DFT results

8-cation-layer free-standing (100) slab of α-PbO₂-structured TiO₂ (Pbcn), hkl relative to a 4.5 Å × 5.5 Å × 4.9 Å cell, unpassivated | r2SCAN+rVV10 (remark: not checked against measurements; these methods wrongly put other TiO2 phases below rutile) | energy relative to the bulk rutile (P42/mnm) phase 334.8 meV per cation | energy of the crystal that it was cut from relative to the bulk rutile (P42/mnm) phase -26.6 meV per cation